{"compound": "bare W(110) surface", "system": "surface W atom (bonded to 10 W, and to O and N of the adsorbate; 0.1 Å above the adsorbate-free surface's top heavy atom) beside reacted N2O (split into N2 (on W) and O (on W)), adsorption density 0.88 nm⁻²", "method": "r²SCAN on r²SCAN+rVV10 geometries", "remark": "other products may be lower", "ground-state Bader charge of W [e]": 0.66, "Bader charge of W with the core hole (hole charge included) [e]": 0.12}